DFT results

Within Meep, on r2SCAN, rhombohedral ordered Hf₀.₅Zr₀.₅C [R-3m] is found to have an extinction ratio of the wire grid at 248 nm of 38.8 dB and a TM transmittance of the wire-grid polarizer at 248 nm of 43 %. Within r2SCAN+rVV10, Cs2HgGe4Te8 [I-42m] is found to have a mass density of 4.69 g/cm3, an energy relative to competing phases of 98 meV per atom and an E_coh per atom of 2.87 eV per atom. tetragonal nickel(II) dichromate [I4₁/a] was studied in r2SCAN+U, where its formation energy equals -1.52 eV per atom. Within r2SCAN+rVV10, tetragonal CsInTe₂ [I-42d] is found to have a compression modulus of 18 GPa. WC-type molybdenum mononitride was studied in r²SCAN, where its compression modulus equals 371 GPa. As measured, MoN (δ, hexagonal) has a bulk modulus of 345 GPa. Within Boltzmann equation in PET-MAD, on a structure that the potential relaxed and DFT didn't, cubic Li₂BeGe [F-43m] (temperature: 300) is found to have an isotropic average of the lattice thermal conductivity κ_l at room temperature from MLP-based BTE calculations of 9.04 W m⁻¹ K⁻¹, a maximum directional lattice thermal conductivity κ_lat at room temperature (BTE with MLIP force constants) of 9.04 W m⁻¹ K⁻¹, a min. principal κ_L (300 K, BTE, MLIP) of 9.04 W m⁻¹ K⁻¹, a max/min LTC anisotropy at room temperature (MLIP-BTE) of 1.00, an isotopically pure mean κ_L at room temperature (MLIP, BTE) of 9.59 W m⁻¹ K⁻¹ and an average phonon linewidth as a percentage of frequency at room temperature from a BTE calculation with a machine learning potential (MLP) of 1.47 %. Within r2SCAN+U, the (011) surface of Cu2O3 [Fdd2] is found to have a surface energy per unit area of 0.87 J/m^2. Within HSE06 with spin-orbit coupling where it matters, orthorhombic BeGa₂O₄ [Pnma] (carriers: electrons) is found to have an electron effective mass m* of 0.33 mₑ. cubic lanthanum gallium garnet [Ia-3d] was studied in HSE06, where its calculated band gap equals 4.77 eV. Within r2SCAN+U, rhombohedral AlCrO₃ [R3c] is found to have an average volume per atom of 9.1 Å³ per atom. Within r²SCAN, Sc2B2O [R-3m] (spin-orbit: if heavy) is found to have a lowest principal value of ρ_e-ph at room temperature from r2SCAN with any correction for spin-orbit interaction of 14.48 uOhm cm, a ratio of worst-direction to best-direction resistivity in r2SCAN, after any SOC correction of 1.24, a r2SCAN Ziman electron-phonon resistivity at 77 K, SOC-corrected where applicable of 0.48 uOhm cm, a temperature coefficient of resistivity (TCR) due to electron-phonon scattering at room temperature of 0.515 % per K, an electron transport relaxation time τ_tr at room temperature (Drude model, r2SCAN, incl. any SOC correction) of 16.4 fs and a Drude plasma frequency from r2SCAN, SOC-corrected where applicable of 4.23 eV. monoclinic Cs₄Hg₃ZnIn₂Al₂Te₁₂ [C2] was studied in HSE06, where its calculated smallest direct gap equals 1.61 eV.